At the r2SCAN with HSE06 band edges level, a Gd3Si5/Si(111) Schottky contact (remark: 4f levels left out) shows an n-SBH of 0.241 eV and a p-SBH of 0.878 eV.
At the r2SCAN+rVV10 with HSE06 band edges level, Fm-3m SrF2(110) on C2/c Nb2O5(001) shows a VBO (SrF2 − Nb2O5) of -0.859 eV and a CBO (SrF2 − Nb2O5) of 4.10 eV.